When the reaction Ru(EtCp)2 → C14H17Ru* + H* (by C-H scission; Ru(EtCp)2 = bis(ethylcyclopentadienyl)ruthenium) at a full inhibitor layer of diethyl disulfide (bound by Et2S2 → 2 C2H5S*; 2.5 per nm²) on clean (0001) facet of Ru (A = 1.57 nm², P = 10 Pa) is calculated with transition-state theory on optB88-vdW//r²SCAN+rVV10 (remark: not checked against measurements; an unconfirmed saddle; the inhibitors move aside, over an unknown barrier; with estimated vibrations), the Arrhenius Ea of the reaction from the adsorbed state at 250 °C is 0.59 eV, the log10 of the rate constant from the adsorbed state in s⁻¹ at 250 °C is 7.1, the log10 of the reverse rate constant in s⁻¹ at 250 °C is 10.3 and the log10 of the probability of reaction per gas-surface collision at 250 °C is -5.2.

When the reaction HfCl4 → HfCl3* + Cl* at a full inhibitor layer of butylphosphonic acid (bound by BuPO3H2 → PC4H10O3* + ½ H2; 5.4 per nm²), less one molecule per cell, on clean (111) facet of Cu (A = 1.48 nm², P = 10 Pa) is calculated with transition-state theory on r²SCAN+rVV10 (remark: not checked against measurements; from a constrained structure, not a true saddle; the inhibitors move aside, over an unknown barrier; the reference layer relaxed to a lower form; the top may be a constrained point on the way into the layer; with estimated vibrations), the Arrhenius Ea of the reaction from the adsorbed state at 250 °C is 0.67 eV, the log10 of the pre-exponential factor for the reaction from the adsorbed state in s⁻¹ at 250 °C is 12.1, the log10 of the rate constant from the adsorbed state in s⁻¹ at 250 °C is 5.6, the log10 of the reverse rate constant in s⁻¹ at 250 °C is -8.0 and the log10 of the probability of reaction per gas-surface collision at 250 °C is -8.8.

We ran transition-state theory on rev-vdW-DF2//r²SCAN+rVV10 on the reaction O-H* + Mo(NMe2)4 → O-Mo(NMe2)3* + HNMe2 (Mo(NMe2)4 = tetrakis(dimethylamido)molybdenum) at a full inhibitor layer of bis(dimethylamino)dimethylsilane (bound by SiMe2(NMe2)2 + H* → SiC4H12N* + C2H7N; 1.8 per nm²), less one molecule per cell, on amorphous Al2O3 surface with an OH density of 7.2 nm⁻² (A = 1.11 nm², P = 10 Pa) (remark: not checked against measurements; an unconfirmed saddle; its electronic state is in doubt; one patch of a glass that a learned potential made; the slab has a lower form; with estimated vibrations) and found that its Arrhenius Ea of the reaction from the adsorbed state at 250 °C is 0.53 eV and its log10 of the rate constant from the adsorbed state in s⁻¹ at 250 °C is 8.0.

We ran transition-state theory on HSE06-D3(BJ)//r²SCAN+rVV10 on the reaction [C4H9S]* + MoO2Cl2 → Cl* + [C4H9S]MoO2Cl at a full inhibitor layer of butanethiol (bound by BuSH + OH* → C4H9S* + H2O; 5.2 per nm²), less one molecule per cell, on amorphous InGaZnO4 with 6.9 OH per nm² (1.16 nm² cell, gas at 10 Pa) (remark: not checked against measurements; an unconfirmed saddle; one patch of a glass that a learned potential made; the slab has a lower form; with estimated vibrations) and found that its Arrhenius Ea of the reaction from the adsorbed state at 400 °C is 0.28 eV, its log10 of the rate constant from the adsorbed state in s⁻¹ at 400 °C is 11.1, its log10 of the reverse rate constant in s⁻¹ at 400 °C is 10.7 and its log10 of the probability of reaction per gas-surface collision at 400 °C is -1.0.